Computed values

Task: estimate the RPBE on r2SCAN geometries result for Cr diffusing by the vacancy mechanism in AlRu (Pm-3m, no. 221) (on the Ru sublattice, in a pair with one Ru vacancy) (remark: not checked against measurements).
Answer: Eb(solute–vacancy), with Eb > 0 for attraction 0.04 eV

Task: estimate the optB86b-vdW on r2SCAN geometries result for Co diffusing by the vacancy mechanism in ZrC (Fm-3m, no. 225) (on the Zr sublattice, in a pair with one Zr vacancy) (remark: not checked against measurements).
Answer: Eb(solute–vacancy), with Eb > 0 for attraction 2.33 eV